DFT results

Formula & Symmetry & Case & Functional & Computed smallest direct gap [eV] \\
\hline
ZrTi3O8 & C222 & +3% biaxial strain in the (010) plane & DFT (PBE) & 2.051 \\
GeSi2N4 & R3m & - & DFT (PBE) & 2.568 \\